DFT results

| Compound | Space group | Case | Functional | Result |
|---|---|---|---|---|
| Mn-Pt compound Mn3Pt | P63/mmc | - | SCAN+rVV10 | density of states N(E) averaged over approximately E_F ± 0.2 eV 0.440 states/eV per atom |
| Pd7In | I4/mmm | -1.5% uniaxial strain along [001] | WC | density of states N(E) averaged over approximately E_F ± 0.2 eV 1.280 states/eV per atom |
| Ta2Se3 | P21/m | +1.5% uniaxial strain along [100] | OFR2 | density of states N(E) averaged over approximately E_F ± 0.2 eV 0.419 states/eV per atom |
| Ti-Mn-Fe-Pt compound TiMnFePt | Pmmm | -1.2% strain applied along the [001] axis | AM05 | density of states N(E) averaged over approximately E_F ± 0.2 eV 0.866 states/eV per atom; average electron speed at the Fermi level 2.572 10⁵ m/s; degree of spin polarisation around E_F -27.84 %; highest spin magnetic moment among all atomic sites 2.860 μB |
| Rh-Zn compound Rh3Zn2 | R-3m | - | revTPSS | density of states N(E) averaged over approximately E_F ± 0.2 eV 1.008 states/eV per atom |
| ordered Mo0.5W0.5RhCo2 | Amm2 | - | vdW-DF-cx | density of states N(E) averaged over approximately E_F ± 0.2 eV 0.814 states/eV per atom; degree of spin polarisation around E_F -0.45 %; highest spin magnetic moment among all atomic sites 0.378 μB |
| V-Mo compound V5Mo2 | I4/mmm | - | DFT (r2SCAN) | density of states N(E) averaged over approximately E_F ± 0.2 eV 1.201 states/eV per atom |
| CaLaMn4Ge4 | P4/mmm | - | HSE03 | density of states N(E) averaged over approximately E_F ± 0.2 eV 0.263 states/eV per atom; degree of spin polarisation around E_F -22.88 %; highest spin magnetic moment among all atomic sites 4.267 μB |